compound; space group; case; functional; remark; site spin magnetisation (Voronoi-cell integration) [electrons]
hafnium zirconate; Pc; vacant O site adjacent to a W atom occupying a Hf lattice site (VO–WHf), polar orthorhombic phase, Hf and Zr in alternate (001) planes, charge -1, spin 1/2, on the O site with 1 Hf and 2 Zr at a mean 2.11 Å, about C1 symmetry, nucleus: W with 5 O at 2.02 to 2.28 Å and 1 Zr at 2.81 Å, part of the defect and with the most spin; DD-PBE0 on HSE06 geometries; "this charge is never the stable one; the ground state is unsure"; 0.813